| formula | space group | system | method | mean atomic volume [Å³/atom] |
|---|---|---|---|---|
| InAlSb2 | I-42d | +2% biaxial strain in the (001) plane | PET-MAD-S 1.6+D3(BJ) (machine-learned potential) | 32.1 |
| Ru3Sn2 | R-3m | - | PET-OMat-S (machine-learned potential) | 18.0 |